Computed values

1. Au2AsPO8 in C2: PBEsol+D3 harmonic average of the effective mass of holes over crystal directions 2.693 m_e